Computed values

We ran r2SCAN+D3(BJ) on Ga5AlIn2Te4S4 in Cm and found that its mixing energy relative to InGa3Te2S2 and InAl3Te2S2 in the P3m1 structure is -14.20 meV/atom.